First-principles data

Crystal  Functional  Remark  Reaction energy for dissociation at 0 K [eV]
Ru(O)H⁻(g) → RuH⁻(g) + O(g)  ωB97M-V//ωB97X-D3(BJ)  not checked against measurements; a ground state's spin is unsure; spin-contaminated  5.42
the gas-phase dissociation AlHCl⁺ → AlH⁺ + Cl  ωB97M-V//ωB97X-D3(BJ)  not checked against measurements  4.41
the gas-phase dissociation TaHCl3⁺ → TaHCl2⁺ + Cl  ωB97M-V//ωB97X-D3(BJ)  not checked against measurements  4.99
reaction MoBr2(CO)3⁺(g) → MoBr2(CO)2(g) + CO⁺(g)  ωB97M-V//ωB97X-D3(BJ)  not checked against measurements  7.03
the gas-phase dissociation RhCp(CO)(PMe3)⁺ → RhCp(CO)⁺ + PMe3  ωB97M-V//ωB97X-D3(BJ)  not checked against measurements  2.92
the gas-phase dissociation RuO2F⁺ → RuOF⁺ + O  ωB97M-V//ωB97X-D3(BJ)  not checked against measurements; unsure, as CCSD(T) disagrees; the double hybrid and the other functionals disagree; a ground state's spin is unsure  2.44
gas-phase dissociation Al(CH2Ph)Cl2⁻ → AlCl2 + CH2Ph⁻  ωB97M-V//ωB97X-D3(BJ)  not checked against measurements  3.17
the gas-phase dissociation SiBr(OMe)3⁻ → Si(OMe)3 + Br⁻  ωB97M-V//ωB97X-D3(BJ)  not checked against measurements; the ion is at best metastable  0.72